Computed values

With transition-state theory on rev-vdW-DF2//r²SCAN+rVV10, we obtain for (1,3-cyclohexadiene)(p-cymene)ruthenium adsorbed on a full inhibitor layer of bis(dimethylamino)dimethylsilane (bound by SiMe2(NMe2)2 → SiC4H12N* + C2H6N*; 1.1 per nm²), less one molecule per cell, on clean (100)-oriented TiN surface (1.78 nm² cell) (remark: not checked against measurements; with estimated vibrations) an Arrhenius E<sub>a</sub> for molecular desorption at 250 °C of 1.01 eV, a base-10 logarithm of the rate constant for desorption of the intact molecule in s⁻¹ at 150 °C of 6.9, a base-10 logarithm of the rate constant for desorption of the intact molecule in s⁻¹ at 250 °C of 9.2 and a base-10 logarithm of the rate constant for desorption of the intact molecule in s⁻¹ at 350 °C of 10.7.
With transition-state theory on ωB97M-V//r²SCAN+rVV10, we obtain for Mo(CO)6 adsorbed on monoclinic HfO<sub>2</sub>(-111) hydroxylated to 2.3 OH/nm² at terminal sites and 2.3 OH/nm² at bridging sites (1.31 nm² cell) (remark: not checked against measurements) an Arrhenius E<sub>a</sub> for molecular desorption at 250 °C of 0.84 eV, a base-10 logarithm of the rate constant for desorption of the intact molecule in s⁻¹ at 150 °C of 7.5, a base-10 logarithm of the rate constant for desorption of the intact molecule in s⁻¹ at 250 °C of 9.4, a base-10 logarithm of the rate constant for desorption of the intact molecule in s⁻¹ at 350 °C of 10.7 and a base-10 logarithm of the rate constant for desorption of the intact molecule in s⁻¹ at 450 °C of 11.6.